Calculated properties

r²SCAN gives tetragonal K4IO5 (I4, tetragonal) a net magnetic moment μ of 0.0 μB per atom.
r²SCAN+U+rVV10 gives monoclinic NaIn2CrCl6 (P2_1/c, monoclinic) a net magnetic moment μ of 0.0 μB per atom.
r²SCAN predicts that orthorhombic Ti2CuAu (Pmma, orthorhombic) has a net magnetic moment μ of 0.0 μB per atom.
r²SCAN predicts that monoclinic Ca2AlRhO6 (P2_1/c, monoclinic) has a net magnetic moment μ of 0.2 μB per atom.
r²SCAN predicts that orthorhombic Sc11Cu4Al9 (Cmmm, orthorhombic) has a net magnetic moment μ of 0.0 μB per atom.
r²SCAN gives monoclinic Ba8Ru3N8 (C2/m, monoclinic) a net magnetic moment μ of 0.0 μB per atom.
r²SCAN gives rhombohedral In6AsO12 (R-3, rhombohedral) a net magnetic moment μ of 0.1 μB per atom.
r²SCAN+U predicts that columbite manganese niobate has a net magnetic moment μ of 0.0 μB per atom.
r²SCAN+rVV10 predicts that triclinic K2VS3 (P-1, triclinic) has a net magnetic moment μ of 0.0 μB per atom.
r²SCAN predicts that Fe6GaB2 (Immm) has a net magnetic moment μ of 1.6 μB per atom.
r²SCAN predicts that tetragonal RhPt2Zn (P4/mmm, tetragonal) has a net magnetic moment μ of 0.0 μB per atom.
r²SCAN gives tetragonal Zr4FeSi (P4/mcc, tetragonal) a net magnetic moment μ of 0.1 μB per atom.
r²SCAN gives tetragonal LiCdPdF6 (P4_2nm, tetragonal) a net magnetic moment μ of 0.1 μB per atom.
r²SCAN+U+rVV10 predicts that monoclinic nickel diselenite (C2/c, monoclinic) has a net magnetic moment μ of 0.0 μB per atom.
r²SCAN gives tetragonal Hf2MnFeIr2Al2 (P-4m2, tetragonal) a net magnetic moment μ of 0.3 μB per atom.
r²SCAN+U predicts that triclinic MnCr2V3(PO4)6 (P1, triclinic) has a net magnetic moment μ of 0.0 μB per atom.